gas-phase dissociative ionization e⁻ + Ta(NtBu)(NMe2) → Ta(NMe2) + NtBu⁺ (rearranged) + 2 e⁻ by r²SCAN-D4//ωB97X-D3(BJ) (remark: not checked against measurements) -> thermochemical threshold energy at 0 K 11.66 eV
the gas-phase dissociative electron attachment e⁻ + SnMe3(SMe) → SnMe3 + SMe⁻ by r²SCAN-D4//ωB97X-D3(BJ) (remark: not checked against measurements) -> thermochemical threshold energy at 0 K 1.23 eV
gas-phase ion-pair formation e⁻ + CH2Ph → Ph⁺ + CH2⁻ + e⁻, parent molecule: benzyl radical by PBE0-D3(BJ)//ωB97X-D3(BJ) (remark: not checked against measurements) -> thermochemical threshold energy at 0 K 12.96 eV
the gas-phase dissociative ionization e⁻ + Al(SiMe3)Cl2 → Al(SiMe3)Cl⁺ (rearranged) + Cl + 2 e⁻ by B2GP-PLYP-D3(BJ)//ωB97X-D3(BJ) (remark: not checked against measurements) -> thermochemical threshold energy at 0 K 10.88 eV
gas-phase dissociative electron attachment e⁻ + SiH(OEt) → SiH⁻ + OEt by r²SCAN-D4//ωB97X-D3(BJ) (remark: not checked against measurements; a structure keeps a stray imaginary mode) -> thermochemical threshold energy at 0 K 2.92 eV
gas-phase DEA reaction RuO2(OH)2 + e⁻ → RuO(OH)2 + O⁻ by B2GP-PLYP-D3(BJ)//ωB97X-D3(BJ) (remark: not checked against measurements; a ground state's spin is unsure) -> thermochemical threshold energy at 0 K 3.26 eV
the gas-phase dissociative electron attachment e⁻ + Ta(NEtMe) → Ta⁻ + NEtMe by PBE0-D3(BJ)//ωB97X-D3(BJ) (remark: not checked against measurements; an atom's spin-orbit lowering may be too small) -> thermochemical threshold energy at 0 K 3.39 eV
the gas-phase dissociative ionization e⁻ + Ni(MeCp)(OH) → Ni(OH)⁺ + MeCp + 2 e⁻ by r²SCAN-D4//ωB97X-D3(BJ) (remark: not checked against measurements) -> thermochemical threshold energy at 0 K 11.92 eV
gas-phase dissociative electron attachment e⁻ + AuMe(NH3) → AuMe⁻ + NH3 by r²SCAN-D4//ωB97X-D3(BJ) (remark: not checked against measurements) -> thermochemical threshold energy at 0 K 0.60 eV
gas-phase EI fragmentation pathway TeOF4 + e⁻ → TeOF3 + F⁺ + 2e⁻ by r²SCAN-D4//ωB97X-D3(BJ) (remark: not checked against measurements) -> thermochemical threshold energy at 0 K 20.66 eV
the gas-phase dissociative electron attachment e⁻ + BMe2(OCH2CF3) → BMe(OCH2CF3) + CH3⁻ by PBE0-D3(BJ)//ωB97X-D3(BJ) (remark: not checked against measurements) -> thermochemical threshold energy at 0 K 4.37 eV
the gas-phase dissociative electron attachment e⁻ + Hf(EtCp)(NMe2) → Hf(EtCp)⁻ + NMe2 by PBE0-D3(BJ)//ωB97X-D3(BJ) (remark: not checked against measurements; a ground state's spin is unsure) -> thermochemical threshold energy at 0 K 3.29 eV
gas-phase dissociative ionization e⁻ + TiCpBr2 → TiBr2⁺ + Cp + 2 e⁻ by ωB97M-V//ωB97X-D3(BJ) (remark: not checked against measurements) -> thermochemical threshold energy at 0 K 12.01 eV
gas-phase ion-pair formation e⁻ + ZnEt(CF3) → Zn(CF3)⁻ + C2H5⁺ + e⁻ by ωB97M-V//ωB97X-D3(BJ) (remark: not checked against measurements) -> thermochemical threshold energy at 0 K 9.12 eV
electron ionization of gaseous CuCl(N2) with neutral loss of CuCl to leave N2⁺ and 2 free electrons by CCSD(T)//ωB97X-D3(BJ) (remark: not checked against measurements) -> thermochemical threshold energy at 0 K 16.75 eV
gas-phase dissociative ionization e⁻ + InMe2(OCH2CF3) → InMe2⁺ + OCH2CF3 + 2 e⁻ by PBE0-D3(BJ)//ωB97X-D3(BJ) (remark: not checked against measurements) -> thermochemical threshold energy at 0 K 9.30 eV
H⁻ formation from gaseous CHBrI2 by electron-induced ion-pair dissociation, leaving CBrI2⁺ by B2GP-PLYP-D3(BJ)//ωB97X-D3(BJ) (remark: not checked against measurements) -> thermochemical threshold energy at 0 K 10.77 eV
the gas-phase dissociative ionization e⁻ + CHF3 → CF3 + H⁺ + 2 e⁻ by ωB97M-V//ωB97X-D3(BJ) -> thermochemical threshold energy at 0 K 17.98 eV
the gas-phase dissociative electron attachment e⁻ + GeH(CF3) → Ge(CF3) + H⁻ by r²SCAN-D4//ωB97X-D3(BJ) (remark: not checked against measurements) -> thermochemical threshold energy at 0 K 2.18 eV
gas-phase dissociative electron attachment e⁻ + Rh(hfac)(CO)2 → Rh(CO)2⁻ + hfac, hfac: hexafluoroacetylacetonato by PBE0-D3(BJ)//ωB97X-D3(BJ) (remark: not checked against measurements) -> thermochemical threshold energy at 0 K 2.32 eV
dissociative electron attachment to gas-phase MoCl2(OH) producing MoCl2⁻ and OH by CCSD(T)//ωB97X-D3(BJ) (remark: not checked against measurements) -> thermochemical threshold energy at 0 K 1.85 eV
gas-phase dissociative ionization e⁻ + Mg(vinyl)Cl → Mg(vinyl) + Cl⁺ + 2 e⁻ by r²SCAN-D4//ωB97X-D3(BJ) (remark: not checked against measurements) -> thermochemical threshold energy at 0 K 17.85 eV
gas-phase dissociative ionization e⁻ + SnMe2(OMe)2 → SnMe(OMe)2⁺ + CH3 + 2 e⁻ by ωB97M-V//ωB97X-D3(BJ) (remark: not checked against measurements) -> thermochemical threshold energy at 0 K 9.92 eV
gas-phase dissociative electron attachment e⁻ + TiCl(NMe2)2 → Ti(NMe2)2 + Cl⁻ by B2GP-PLYP-D3(BJ)//ωB97X-D3(BJ) (remark: not checked against measurements) -> thermochemical threshold energy at 0 K 1.67 eV
electron-induced heterolysis CoF2(OH) → CoF2⁺ + OH⁻ in the gas phase by PBE0-D3(BJ)//ωB97X-D3(BJ) (remark: not checked against measurements) -> thermochemical threshold energy at 0 K 11.56 eV
gas-phase dissociative ionization e⁻ + MoO2Cl2(SMe2) → MoOCl2(SMe2)⁺ + O + 2 e⁻ by r²SCAN-D4//ωB97X-D3(BJ) (remark: not checked against measurements) -> thermochemical threshold energy at 0 K 12.83 eV
gas-phase DEA reaction CHF2CH2 + e⁻ → CHF2CH + H⁻, parent molecule: 2,2-difluoroethyl radical by ωB97M-V//ωB97X-D3(BJ) (remark: not checked against measurements) -> thermochemical threshold energy at 0 K 3.97 eV
gas-phase ion-pair formation e⁻ + MoCp2H2 → MoCp2H⁺ + H⁻ + e⁻ by PBE0-D3(BJ)//ωB97X-D3(BJ) (remark: not checked against measurements) -> thermochemical threshold energy at 0 K 8.11 eV
gas-phase dissociative electron attachment e⁻ + SiH2(NHtBu)2 → SiH2(NHtBu)⁻ + NHtBu by r²SCAN-D4//ωB97X-D3(BJ) (remark: not checked against measurements) -> thermochemical threshold energy at 0 K 2.99 eV
gas-phase dissociative ionization e⁻ + Nb(vinyl)F4 → Nb(vinyl)F3⁺ (rearranged) + F + 2 e⁻ by r²SCAN-D4//ωB97X-D3(BJ) (remark: not checked against measurements) -> thermochemical threshold energy at 0 K 12.74 eV
gas-phase DEA reaction SiH2FI + e⁻ → SiH2F + I⁻ by CCSD(T)//ωB97X-D3(BJ) (remark: not checked against measurements) -> thermochemical threshold energy at 0 K 0.31 eV
the gas-phase dissociative electron attachment e⁻ + BCl3(NHMe2) → BCl2(NHMe2) + Cl⁻ by r²SCAN-D4//ωB97X-D3(BJ) (remark: not checked against measurements) -> thermochemical threshold energy at 0 K 1.21 eV